According to r²SCAN-D4/SMD//B3LYP-D4, the aqueous cleavage of the Sn-O bond of Sn(OH)3-OZn(OH)(H2O)2 (a cluster model of an oxide of In, Ga, Zn or Sn, such as IGZO or ITO) by HF with H3O⁺ (via initial addition of the incoming ligand to the metal, 1 M etchant as a preformed complex, 3 added explicit waters) (remark: this method missed its lab check; the metal has fewer neighbors than in many solids, so may react far more easily than its film; the metal may hold too few waters; ωB97M-V's barriers on metals are below measured ones; forms with a further bridge, which can be much lower, were left out) has a free energy of activation ΔG_act (25 °C, max. rise from reactants or any prior minimum) of 36.5 kJ mol⁻¹ and a log10 of the Eyring rate constant per bond (s⁻¹) at 25 °C and 1 M preassociated etchant of 6.4. At the harmonic transition-state theory on RPBE//rev-vdW-DF2 level, the reaction Rh(cod)(Cp)* → Rh(cod)* + (Cp)* on Rh(111) precovered with 7.6 O per nm² (1.57 nm² cell, cod: 1,5-cyclooctadiene) (remark: the layer rearranges into a higher form than its reference, and a lower one may exist; the layer has a lower arrangement that the search missed; the search may have missed a lower arrangement of the layer; the path may rise further; only an estimate, as no saddle converged; may be too fast, as any rise to the separated fragments isn't counted; the reactant is unbound in this method, so this means little) shows a lg(k_fwd/s⁻¹) at 200 °C of 4.0, a lg(k_fwd/s⁻¹) at 300 °C of 5.6 and a lg(k_fwd/s⁻¹) at 400 °C of 6.8.